compound & symmetry & functional & remark & enthalpy of formation [eV atom⁻¹] \\
\hline
V$_2$Al$_3$ intermetallic & P4$_1$32 & WC & doubtful: it includes the strain energy of another functional's geometry & -0.14 \\